{"formula": "*CH3OH → *CH3O + *H on C6H6*-precovered Mo(110), 1.7 C6H6* nm⁻²", "case": "supercell area of 1.75 nm²", "xc": "rev-vdW-DF2", "remark": "this method missed its lab check on clean surfaces' barriers; any barrier to entering the layer is left out", "energy of the transition state relative to the gas-phase reactant [eV]": -0.46}
{"formula": "reaction TiCpCl3* → TiCpCl2* + Cl* on Si-terminated C54-TiSi2(111) precovered with 17.6 Ti per nm²", "case": "supercell area of 1.36 nm²", "xc": "RPBE//rev-vdW-DF2", "energy of the transition state relative to the gas-phase reactant [eV]": -2.43}
{"formula": "reaction NiCp(NO)* → Ni(NO)* + (Cp)* on Ni/Si-terminated NiSi(111) precovered with 5.2 CH3 per nm²", "case": "supercell area of 1.16 nm²", "xc": "r²SCAN+rVV10//rev-vdW-DF2", "remark": "the same calculation in rev-vdW-DF2 missed its lab check on clean surfaces' barriers; the layer rearranges into a higher form than its reference, and a lower one may exist; a lower path may have been missed", "energy of the transition state relative to the gas-phase reactant [eV]": 0.98}
{"formula": "dissociation of adsorbed AlH2(acac) into adsorbed AlH2 and adsorbed acetylacetonate on the (111) surface of Ir", "case": "acac: acetylacetonate", "xc": "RPBE//rev-vdW-DF2", "remark": "the barrier may be far too high, as the path may not begin at the reactant's lowest pose", "energy of the transition state relative to the gas-phase reactant [eV]": 0.69}
{"formula": "the reaction SiHCl3* → SiHCl2* + Cl* on Si-terminated tetragonal MoSi2(112) precovered with 8.1 CO per nm²", "case": "1.24 nm² cell", "xc": "r²SCAN+rVV10//rev-vdW-DF2", "remark": "the same calculation in rev-vdW-DF2 missed its lab check on clean surfaces' barriers; the layer has a lower arrangement that the search missed; the barrier may be too high, as the path starts above the reactants' lowest state; the surface itself rearranges; counts from the reactant's rearranged layer; the top may be too high, as its layer is in a higher form than the reactant's; may include a further rebuilding of the surface; a lower path, on which other bonds change too, may exist", "energy of the transition state relative to the gas-phase reactant [eV]": 1.59}
{"formula": "reaction Cu(P(CH3)3)(Cp)* → Cu(P(CH3)3)* + (Cp)* on Al-terminated θ-CuAl2(001) precovered with 15.9 Al per nm²", "case": "supercell area of 1.83 nm²", "xc": "r²SCAN+rVV10//rev-vdW-DF2", "remark": "the same calculation in rev-vdW-DF2 missed its lab check on clean surfaces' barriers; the saddle has no imaginary mode on a rigid slab; the saddle is mainly another motion than the bond's breaking", "energy of the transition state relative to the gas-phase reactant [eV]": -1.88, "energy of the transition state less that on the clean surface, both relative to the gas [eV]": -0.16}
{"formula": "*CH3CH(CH3)OH → *CH3CH(CH2)OH + *H on PF3*-precovered Ru(0001), 2.9 PF3* nm⁻²", "case": "supercell area of 1.02 nm²", "xc": "RPBE//rev-vdW-DF2", "remark": "any barrier to entering the layer is left out", "energy of the transition state relative to the gas-phase reactant [eV]": 0.94}
{"formula": "the reaction Co(CO)4* → Co(CO)3* + CO* on Co/Si-terminated CoSi(100) precovered with 2.6 N(CH3)2 per nm²", "case": "1.17 nm² cell", "xc": "r²SCAN+rVV10//rev-vdW-DF2", "remark": "the same calculation in rev-vdW-DF2 missed its lab check on clean surfaces' barriers; the barrier may be too high, as the path starts above the reactants' lowest state; the saddle is mainly another motion than the bond's breaking; the slab's lower magnetic state isn't used", "energy of the transition state relative to the gas-phase reactant [eV]": -2.46}
{"formula": "AlH(CH3)2(a) → Al(CH3)2(a) + H(a) on Al-terminated RuAl(100) predosed to a coverage of 22.3 Ru atoms/nm²", "case": "supercell area of 1.07 nm²", "xc": "optB88-vdW//rev-vdW-DF2", "remark": "the same calculation in rev-vdW-DF2 missed its lab check on clean surfaces' barriers; the layer has a lower arrangement that the search missed; the program warned about an electronic state; the layer is metastable; the top lies below the separated reactants or products", "energy of the transition state relative to the gas-phase reactant [eV]": -4.05, "energy of the transition state less that on the clean surface, both relative to the gas [eV]": -3.12}
{"formula": "surface reaction Rh(CH2CHCH2)(CO)2(ads) → Rh(CO)2(ads) + CH2CHCH2(ads) on NH-covered Rh(111) (6.0 NH per nm²)", "case": "supercell area of 1.01 nm²", "xc": "rev-vdW-DF2", "remark": "this method missed its lab check on clean surfaces' barriers; the barrier may be too high, as the path starts above the reactants' lowest state; the layer rearranges into a higher form than its reference, and a lower one may exist; DFT didn't follow the whole path", "energy of the transition state relative to the gas-phase reactant [eV]": -1.06, "energy of the transition state less that on the clean surface, both relative to the gas [eV]": 1.68}
{"formula": "reaction TiCpCl3* → TiCpCl2* + Cl* on Al-terminated γ-TiAl(110) precovered with 6.6 H per nm²", "case": "supercell area of 1.37 nm²", "xc": "r²SCAN+rVV10//rev-vdW-DF2", "remark": "the same calculation in rev-vdW-DF2 missed its lab check on clean surfaces' barriers; the energy of spin polarization is rev-vdW-DF2's; counts from the reactant's rearranged layer; the top may be too high, as its layer is in a higher form than the reactant's; the slab's lower magnetic state isn't used", "energy of the transition state relative to the gas-phase reactant [eV]": -1.78}
{"formula": "reaction Ni(iPr-amd)2* → Ni(CH3CH(CH2)NC(CH3)NCH(CH3)CH3)(iPr-amd)* + H* on Al/Ni-terminated NiAl(110) precovered with 8.5 H per nm²", "case": "1.64 nm² cell, iPr-amd: N,N'-diisopropylacetamidinate", "xc": "optB88-vdW//rev-vdW-DF2", "remark": "the same calculation in rev-vdW-DF2 missed its lab check on clean surfaces' barriers; the barrier may be too low, as DFT didn't follow the whole path; any barrier to entering the layer is left out", "energy of the transition state relative to the gas-phase reactant [eV]": -0.70}
{"formula": "the reaction AlI3* → AlI2* + I* on Al-terminated Al3Ti(110) precovered with 3.6 CH3CH(CH3)O per nm²", "case": "1.4 nm² cell", "xc": "optB88-vdW//rev-vdW-DF2", "remark": "the same calculation in rev-vdW-DF2 missed its lab check on clean surfaces' barriers; the saddle has no imaginary mode on a rigid slab; the layer rearranges into a higher form than its reference, and a lower one may exist; any barrier to entering the layer is left out", "energy of the transition state relative to the gas-phase reactant [eV]": -1.01}
{"formula": "the reaction CoCp(CO)2* → CoCp(CO)* + CO* on Si-terminated CoSi2(111) precovered with 8.1 H per nm²", "case": "1.49 nm² cell", "xc": "RPBE//rev-vdW-DF2", "remark": "the layer has a lower arrangement that the search missed", "energy of the transition state relative to the gas-phase reactant [eV]": 0.97}
{"formula": "reaction Sc(Me-amd)3* → Sc(CH3NC(CH3)NCH2)(Me-amd)2* + H* on Al/Sc-terminated Al3Sc(111) precovered with 2.0 Me-amd per nm²", "case": "2.03 nm² cell, Me-amd: N,N'-dimethylacetamidinate", "xc": "RPBE//rev-vdW-DF2", "remark": "the layer rearranges into a higher form than its reference, and a lower one may exist; any barrier to entering the layer is left out", "energy of the transition state relative to the gas-phase reactant [eV]": 3.74}
{"formula": "Ta(CH3)3Cl2* → Ta(CH3)2Cl2* + CH3* on Ta-precovered, Si-terminated TaSi2(10-12) (17.7 Ta/nm²)", "case": "supercell area of 1.53 nm²", "xc": "optB88-vdW//rev-vdW-DF2", "remark": "the same calculation in rev-vdW-DF2 missed its lab check on clean surfaces' barriers; the layer has a lower arrangement that the search missed; the surface itself rearranges; the saddle is mainly another motion than the bond's breaking", "energy of the transition state relative to the gas-phase reactant [eV]": -4.61, "energy of the transition state less that on the clean surface, both relative to the gas [eV]": -3.81}
{"formula": "W(CH3)6* → W(CH3)5* + CH3* on silicon-terminated tetragonal WSi2(112) with 3.2 preadsorbed N(CH3)2/nm²", "case": "supercell area of 1.24 nm²", "xc": "RPBE//rev-vdW-DF2", "energy of the transition state relative to the gas-phase reactant [eV]": 1.22, "energy of the transition state less that on the clean surface, both relative to the gas [eV]": 0.81}
{"formula": "reaction HF* → F* + H* on Si-terminated PtSi(011) (axes b < a < c) precovered with 5.7 F per nm²", "case": "supercell area of 1.58 nm²", "xc": "RPBE//rev-vdW-DF2", "remark": "the surface itself rearranges; counts from the reactant's rearranged layer; the top may be too high, as its layer is in a higher form than the reactant's", "energy of the transition state relative to the gas-phase reactant [eV]": 1.33, "energy of the transition state less that on the clean surface, both relative to the gas [eV]": 0.98}
{"formula": "reaction SiH3N(CH3)2* → SiH2N(CH3)2* + H* on Si-terminated IrSi(011) (axes b < a < c) precovered with 3.8 N(CH3)2 per nm²", "case": "supercell area of 1.57 nm²", "xc": "RPBE//rev-vdW-DF2", "remark": "the layer rearranges into a higher form than its reference, and a lower one may exist; any barrier to entering the layer is left out", "energy of the transition state relative to the gas-phase reactant [eV]": 2.01}